Calculated properties

Si0.5Ge0.5(100), with OH on each dimer's Si and H on its Ge, on alternate sides of the row, Zr atom (in C11H24N3Zr; bonded to 3 N and 5 C, and to O of the surface) of reacted ZrCp(NMe2)3 (turned into C11H24N3Zr (with H from the slab, on O)), coverage 0.82 per nm²; r²SCAN ΔSCF on r²SCAN+rVV10 geometries (remark: not checked against measurements; one random arrangement of the alloy; other products may be lower; less sure for a transition metal in a compound); initial-state part of the Zr 3d5/2 shift (relative to Zr bonded to 3 N and 5 C in gaseous ZrCp(NMe2)3): 0.88 eV